Calculated properties

Within DFT-HSE06, hexagonal Mg2SbN [P6_3/mmc] is found to have a theoretical band gap with spin-orbit coupling of 0.00 eV.

Within DFT-r2SCAN, cubic InPdNiHf [F-43m] is found to have a unscreened plasma energy of free electrons of 4.45 eV, a lowest plasmon of 13.60 eV, a sunlight absorbed by an opaque piece of 45 %, a daylight through a 10 nm film of 38 % and a mean interband ε2 from 800 to 2500 nm of 31.

monoclinic AlCuAgF6 [C2/c] was studied in r2SCAN+U, where its formation energy equals -2.6 eV per atom.

hexagonal GaCuLa3Se7 [P6_3] was studied in r2SCAN+rVV10, where its plasma frequency equals 1.35 eV, its rms Fermi velocity equals 1.93 ×10⁵ m/s, its resistivity times mean free path equals 57.1 ×10⁻¹⁶ Ω m², its lowest plasma frequency equals 1.26 eV, its highest plasma frequency equals 1.51 eV and its resistivity times mean free path along best axis equals 48.8 ×10⁻¹⁶ Ω m².

Within DFT-r2SCAN, monoclinic KRb3Cs2F6 [C2/m] is found to have an electrons per atom (filled shells, F 2p) of 5.8 and a band centre from the valence band top (filled shells, F 2p) of -0.45 eV.

orthorhombic GaY4SbS9 [Aea2] was studied in DFT-r2SCAN, where its electron mass (along b) equals 1.9 m_e, its electron mass (along c) equals 3.0 m_e and its electron mass (along a) equals 8.4 m_e.

tetragonal BiAuMg4 [P4/mmm] was studied in DFT-r2SCAN, where its formation energy equals -0.4 eV per atom.

Within DFT-r2SCAN, BaSr3Ag4 [Im-3m] is found to have a states at the Fermi level per eV per atom of its element (Ba 5d) of 1.15, a states at the Fermi level per eV per atom of its element (Sr 4d) of 1.00 and a states at the Fermi level per eV per atom of its element (Ag 4d) of 0.033.

Within DFT-r2SCAN, orthorhombic ZrInSr2S5 [Cmc2_1] is found to have a distance to the next valence band of its spin of 0.00 eV.

Within DFT-r2SCAN, tetragonal Pt9Cr2Sb [P4/mmm] is found to have a states at the Fermi level per eV per atom of its element (Cr 3d) of 1.57, a states at the Fermi level per eV per atom of its element (Pt 5d) of 0.89, a states at the Fermi level per eV per atom of its element (Sb 5s) of 0.062 and a states at the Fermi level per eV per atom of its element (Sb 5p) of 0.18.

ferroelectric caesium dihydrogen phosphate was studied in DFT-r2SCAN, where its nearest neighbours (H–O) equals 1.00 Å, its nearest neighbours (P–O) equals 1.50 Å and its nearest neighbours (Cs–O) equals 3.12 Å.

monoclinic C5H4BrClCuN [P2_1/c] was studied in r2SCAN+rVV10, where its gap slope with pressure equals 40.3 meV/GPa, its theoretical gap slope with log volume equals -0.59 eV and its hydrostatic bulk modulus equals 14.8 GPa.

orthorhombic ZnRu5Y6 [Immm] was studied in DFT-r2SCAN, where its electrons per atom (filled shells, Y 4d) equals 2.1, its band centre from the Fermi level (filled shells, Y 4d) equals -1.81 eV, its electrons per atom (filled shells, Ru 4d) equals 7.5, its band centre from the Fermi level (filled shells, Ru 4d) equals -1.49 eV, its electrons per atom (filled shells, Zn 3d) equals 9.9 and its band centre from the Fermi level (filled shells, Zn 3d) equals -7.29 eV.

triclinic C7H8AgN3O4 [P-1] was studied in r2SCAN+rVV10 shifted to the HSE06 gap, where its theoretical onset above band gap equals 0.00 eV, its onset of direct absorption at 10 per μm equals 2.57 eV, its direct absorption at 589 nm equals 0.00 per μm and its efficiency of an ideal solar cell 0.5 μm thick by direct absorption equals 12.1 %.

Ag2CdIn2 [C2/m] was studied in DFT-r2SCAN, where its width of hyperbolic range equals 0.00 eV and its mean interband ε2 from 800 to 2500 nm equals 35.

tetragonal Al3AuPd2 [P4/mmm] was studied in DFT-r2SCAN, where its mean Bader basin volume (Pd) equals 22.0 Å³, its mean Bader basin volume (Au) equals 24.3 Å³ and its mean Bader basin volume (Al) equals 6.8 Å³.